At the DFT (PBEsol) level, the polar Pca2₁ phase of ZrO2 with 6.25 cat.% Y and compensating vacancies on 1.56% of O sites, the Y filling adjacent cation planes perpendicular to b in turn (σ = 0, Zr30Y2O63 supercell) shows a lattice constant a of 5.267 Å, a b-axis length of 5.066 Å and a unit-cell parameter c of 5.096 Å. According to B2GP-PLYP-D3(BJ)//ωB97X-D3(BJ), dissociative electron capture by SiOCl(OH) in the gas phase giving SiOCl + OH⁻ (remark: not checked against measurements) has a minimum energy thermochemically required for the reaction at 0 K of 3.46 eV. According to r2SCAN-D4//ωB97X-D3(BJ), gaseous TaCl4(OSiMe3) (name: tetrachloro(trimethylsiloxo)tantalum) (remark: not checked against measurements) has a vertical ionisation energy (VIE) of 9.69 eV, an adiabatic IP (cation fragments into a weakly bound complex) of 9.10 eV, an E(neutral) − E(anion) with both at the neutral equilibrium geometry of 1.58 eV, an adiabatic EA of 1.90 eV and a VDE (anion) of 2.24 eV. At the ωB97M-V//ωB97X-D3(BJ) level, gaseous WOS (name: oxosulfidotungsten) (remark: not checked against measurements; a ground state's spin is unsure; spin-contaminated) shows a vertical ionisation energy (VIE) of 8.46 eV, an adiabatic ionization energy of 8.39 eV, an E(neutral) − E(anion) with both at the neutral equilibrium geometry of 2.24 eV and an adiabatic EA of 2.36 eV.